DFT results

compound & symmetry & case & functional & remark & work function φ [eV] \\
\hline
AuRuLa$_{4}$ & #15 & (001)-oriented surface, 12.2-Å-thick slab & DFT-HSE06 & - & 2.6 \\
GaFeMnV & #216 & (110)-oriented surface, 8.0-Å-thick slab & BEEF-vdW & doubtful & 4.7 \\
AgS$_{2}$ & #205 & (001)-oriented surface, 6.1-Å-thick slab & BEEF-vdW & - & 5.5 \\
InCu$_{2}$Ag$_{2}$ & #166 & (11$\bar{2}$0)-oriented surface, 10.1-Å-thick slab & DFT-r2SCAN & - & 4.1 \\
SrLa2 & P-3m1 & (10-11) surface, 9.3 Å film & DFT-PBEsol & - & 2.8 \\
NiPd$_{5}$ & #123 & (101)-oriented surface, 5.3-Å-thick slab & DFT-HSE06 & - & 4.9 \\
Al$_{6}$NiFe$_{5}$ & #65 & (010)-oriented surface, 18.1-Å-thick slab & DFT-PBEsol & - & 4.7 \\
InSc$_{2}$Se & #194 & (11$\bar{2}$0)-oriented surface, 5.4-Å-thick slab & DFT-PBEsol & - & 3.4 \\